{"formula": "Al2Pt3Ca", "sg": "P6/mmm", "xc": "optB88-vdW", "D(E) averaged from about 0.4 eV below to about 0.4 eV above EF [states/eV per atom]": 0.299}
{"formula": "TaNbRu5Co", "sg": "P4/mmm", "case": "neutral Ru vacancy (next to 4 Nb and 8 Ru), 32-atom cell", "xc": "r2SCAN", "D(E) averaged from about 0.4 eV below to about 0.4 eV above EF [states/eV per atom]": 1.045}